Computed values

Crystal  Space group  Case  Theory  Remark  Result
Ni4Au2Si7  C2/m  (001) surface, 7.5 Å film  DFT (LDA)  -  D(E) averaged from about 0.2 eV below to about 0.2 eV above E_F 0.482 states/eV per atom
CaNbRh2  P4/mmm  (110) surface, 6.7 Å film  rev-vdW-DF2  -  D(E) averaged from about 0.2 eV below to about 0.2 eV above E_F 0.936 states/eV per atom
(110) orthorhombic SrY₃In₂ surface  Pmc2₁  9.3-Å-thick slab  hybrid DFT (HSE06)  -  D(E) averaged from about 0.2 eV below to about 0.2 eV above E_F 0.622 states/eV per atom
(110) monoclinic VNiGe surface  P2₁/m  11.3-Å-thick slab  N12  -  D(E) averaged from about 0.2 eV below to about 0.2 eV above E_F 0.860 states/eV per atom
(001) tetragonal PdTeI surface  P4₂/mmc  5.6-Å-thick slab  DFT (r2SCAN)  -  D(E) averaged from about 0.2 eV below to about 0.2 eV above E_F 0.661 states/eV per atom
LaCuIn2  -  (001) film, about 11 Å thick (on the ordered crystal's own axes), with Ga for the outermost In  DFT-PBEsol  -  D(E) averaged from about 0.2 eV below to about 0.2 eV above E_F 0.706 states/eV per atom
MoIrAl  -  (001) thin film, approximately 11 Å in thickness, {10-10}-oriented with respect to the parent hexagonal axes  rev-vdW-DF2  -  D(E) averaged from about 0.2 eV below to about 0.2 eV above E_F 0.549 states/eV per atom
MnCoPtGa  -  (110) thin film, ~8 Å thick, outermost Co replaced by Ni  SOGGA  -  D(E) averaged from about 0.2 eV below to about 0.2 eV above E_F 0.442 states/eV per atom; spin polarisation of the electronic states near the Fermi level 10.21 %; largest atomic spin magnetic moment 3.800 μB
orthorhombic La₃Pt₂NiZnSn₂  Amm2  -  hybrid DFT (HSE06)  doubtful: the average over energy may be far from the value at the Fermi level itself, and can even change the other way  D(E) averaged from about 0.2 eV below to about 0.2 eV above E_F 0.470 states/eV per atom
La3Cu  Imm2  (100) surface, 7.2 Å film  r2SCAN+SOC  -  D(E) averaged from about 0.2 eV below to about 0.2 eV above E_F 1.097 states/eV per atom
(110) cubic ZrNi₂Sn surface  Fm-3m  4.4-Å-thick slab  DFT (LDA)  -  D(E) averaged from about 0.2 eV below to about 0.2 eV above E_F 0.940 states/eV per atom
tetragonal YRh₂As₂  P4/nmm  -  DFT-PBEsol  -  D(E) averaged from about 0.2 eV below to about 0.2 eV above E_F 0.585 states/eV per atom
(11-20) rhombohedral Co₃AgCu₃ surface  R3m  5.1-Å-thick slab  DFT (r2SCAN)  -  D(E) averaged from about 0.2 eV below to about 0.2 eV above E_F 0.543 states/eV per atom; spin polarisation of the electronic states near the Fermi level -44.43 %; largest atomic spin magnetic moment 2.115 μB
(110) tetragonal TaMo surface  P4mm  4.5-Å-thick slab  hybrid DFT (HSE06)  doubtful  D(E) averaged from about 0.2 eV below to about 0.2 eV above E_F 0.967 states/eV per atom
(001) tetragonal TaPt₄ surface  I4/m  11.7-Å-thick slab  DFT (r2SCAN)  -  D(E) averaged from about 0.2 eV below to about 0.2 eV above E_F 0.677 states/eV per atom
tetragonal Rh₈Sn  I4/mmm  -  hybrid DFT (HSE06)  -  D(E) averaged from about 0.2 eV below to about 0.2 eV above E_F 1.060 states/eV per atom
CdI2-type TiTe₂  -  two-dimensional structure, 2 monolayers  r2SCAN+rVV10  -  D(E) averaged from about 0.2 eV below to about 0.2 eV above E_F 0.401 states/eV per atom
(001) orthorhombic Rh₅CuAl₆ surface  Immm  6.4-Å-thick slab  r2SCAN+rVV10+SOC  doubtful  D(E) averaged from about 0.2 eV below to about 0.2 eV above E_F 0.310 states/eV per atom
(100) tetragonal LaMnRuP₂ surface  I-4m2  8.0-Å-thick slab  DFT (r2SCAN)  -  D(E) averaged from about 0.2 eV below to about 0.2 eV above E_F 0.528 states/eV per atom; spin polarisation of the electronic states near the Fermi level -32.45 %; largest atomic spin magnetic moment 3.111 μB
BaMnPF  P4/nmm  -  mBEEF  -  D(E) averaged from about 0.2 eV below to about 0.2 eV above E_F 0.290 states/eV per atom; spin polarisation of the electronic states near the Fermi level -52.51 %; largest atomic spin magnetic moment 4.316 μB
(100) tetragonal LaNbPO surface  P4/nmm  6.0-Å-thick slab  DFT-PBEsol  -  D(E) averaged from about 0.2 eV below to about 0.2 eV above E_F 0.788 states/eV per atom
(100) monoclinic Ag₅Cu₂ surface  C2/m  14.2-Å-thick slab  DFT (r2SCAN)  -  D(E) averaged from about 0.2 eV below to about 0.2 eV above E_F 0.284 states/eV per atom
(10-10) hexagonal Nb₆FeAs₂ surface  P-62m  6.1-Å-thick slab  hybrid DFT (HSE06)  -  D(E) averaged from about 0.2 eV below to about 0.2 eV above E_F 0.616 states/eV per atom
(010) orthorhombic MgNiSi surface  Pnma  4.0-Å-thick slab  r2SCAN+rVV10  -  D(E) averaged from about 0.2 eV below to about 0.2 eV above E_F 0.485 states/eV per atom